First-principles data

At the revTPSS level, a (11-20) slab of AsP (R3m) (16.3 Å thin film) (remark: doubtful: it includes the strain energy of another functional's geometry) shows a surface energy per unit area of 0.63 J m-2.
According to MEAM (force field), a (10-10) slab of PdFe (P6_3/mmc) (4.6 Å thin film) has a surface energy per unit area of 1.82 J m-2.